First-principles data

originally bare (11̄02) face of alpha-Al₂O₃ with 4.1 oxygen atoms removed per square nanometer and 2 F put in place of each, cell area 1.22 nm² | rev-vdW-DF2//r2SCAN+rVV10 (remark: a rebuilt layer, which a real surface needn't reach) | vacuum-level shift ΔE_vac from the unmodified surface, with the slab-interior potential as reference: 1.48 eV
4H-SiC(0001), with one H on each top Si atom, after replacing 6.1 H per nm² by Br, 0.98 nm² cell | r2SCAN+rVV10 (remark: on the hexagonally stacked one of this polytype's two terraces; this method missed its lab check on level shifts) | vacuum-level shift ΔE_vac from the unmodified surface, with the slab-interior potential as reference: 0.48 eV
originally adsorbate-free Si(111) in the (2×2) adatom/rest-atom reconstruction, with 5.2 F nm⁻² added by adsorption, cell area 1.53 nm² | rev-vdW-DF2//r2SCAN+rVV10 (remark: a rebuilt layer, which a real surface needn't reach; r2SCAN+rVV10 missed its lab check on level shifts) | vacuum-level shift ΔE_vac from the unmodified surface, with the slab-interior potential as reference: 0.87 eV
GaN(101̄0) with one F atop each top-layer Ga and one H atop each top-layer N, after 4.1 HF/nm² uptake, cell area 0.99 nm² | HSE06//r2SCAN+rVV10 (remark: a rebuilt layer, which a real surface needn't reach) | vacuum-level shift ΔE_vac from the unmodified surface, with the slab-interior potential as reference: 0.14 eV